| Formula | Case | Theory | Remark | Principal ²⁷Al hyperfine coupling of smallest magnitude [MHz] | Intermediate-magnitude principal value of the ²⁷Al hyperfine tensor [MHz] | Largest-magnitude principal value of the ²⁷Al hyperfine tensor [MHz] |
|---|---|---|---|---|---|---|
| wurtzite AlN | H interstitial defect next to Zr incorporated on the Al sublattice ($\mathrm{H_{i}}$–$\mathrm{Zr_{Al}}$), charge +1, spin 1/2, about Cs symmetry, nucleus: Al with 4 N at 1.88 to 1.90 Å, 4.06 Å from the atom with the most spin | HSE06 | this charge is never the stable one; the isotropic part lacks core polarization | 17.1 | 17.1 | 23.7 |
| corundum (Al$_{2}$O$_{3}$) | Ge incorporated on the Al sublattice next to Ca incorporated on the Al sublattice ($\mathrm{Ge_{Al}}$–$\mathrm{Ca_{Al}}$), charge +1, spin 1/2, about C1 symmetry, nucleus: Al with 6 O at 1.80 to 2.01 Å, 1.99 Å from the atom with the most spin | HSE06 | the isotropic part lacks core polarization | -14.1 | -15.3 | -16.4 |